Simulation summary

Compound & Space group & Method & Result \\
\hline
Nb9VO25 & I-4 & r²SCAN shifted to the HSE06 gap & ordinary refractive index at 589 nm 2.33; refractive index for 589 nm light polarised parallel to the c-axis 2.27 \\
Ag$_{3}$Pt$_{8}$Y & R3m, #160 & r2SCAN & ΔE$_{f}$ -0.40 eV atom⁻¹ \\
TaAg$_{2}$Se$_{4}$ & P-42m, #111 & r²SCAN+rVV10 & average partial charge on silver by Bader partitioning 0.27 e; average partial charge on tantalum by Bader partitioning 1.77 e; average partial charge on selenium by Bader partitioning -0.58 e \\
ZnHfS$_{3}$O$_{12}$ & R3c, #161 & r2SCAN & electron DOS mass m$_{de}$ 7.2 m0; effective density of states in the conduction band at 300 K 4.8e+20 cm⁻³; CB1–CB2 separation 0.03 eV; m$_{h}$ 8.1 m0; valence-band density-of-states effective mass 12 m0; effective density of states in the valence band at 300 K 1e+21 cm⁻³ \\
Zn$_{5}$PtPd$_{2}$ & I4/mmm, #139 & r2SCAN & absorptive part of the interband relative permittivity at 3 eV 7.3; absorptive part of the interband relative permittivity at 5 eV 6.6 \\
K$_{6}$H$_{4}$S & Cmcm, #63 & r²SCAN+rVV10 & calculated band gap 2.79 eV \\
MnNa$_{3}$H$_{8}$ & I-42m, #121 & r2SCAN & effective mass of electrons 1.10 m0 \\
CaNaK$_{2}$Br$_{5}$ & Cmc2$_{1}$, #36 & r²SCAN with spin–orbit coupling & VB spin splitting 14 meV; valence-band spin-splitting strength α$_{v}$ 0.19 eV Å; spin splitting of the conduction band 0.00 meV \\
AuYSi & P-6m2, #187 & r2SCAN & dip position in the reflection spectrum 470 nm; R at the reflectance dip 23 % \\
NaGe$_{3}$AsP$_{2}$ & Pmc2$_{1}$, #26 & r2SCAN & electron DOS mass m$_{de}$ 0.44 m0; effective density of states in the conduction band at 300 K 7.3e+18 cm⁻³; CB1–CB2 separation 0.47 eV; m$_{h}$ 0.83 m0; valence-band density-of-states effective mass 1.8 m0; effective density of states in the valence band at 300 K 6.3e+19 cm⁻³ \\
LaKP$_{2}$Se$_{6}$ & P2$_{1}$/c, #14 & HSE06 & calculated smallest valence-to-conduction band separation at the same k-point 3.01 eV; calculated band gap with SOC 2.97 eV \\
GaNi$_{5}$Y$_{12}$ & Immm, #71 & r2SCAN & reflectivity (450 nm) 51 %; reflectivity (550 nm) 53 %; reflectivity (633 nm) 54 %; reflectivity (650 nm) 55 % \\